Calculated properties

Compound	Symmetry	System	Functional	Result
GaBa3O	Pm-3m, cubic	(100) surface	RPBE	ΔE_ads of undissociated N2 at the RPBE level -0.59 eV
Tl3NbS4	I-43m	-	r2SCAN+rVV10	magnetization M 0.00 μB/atom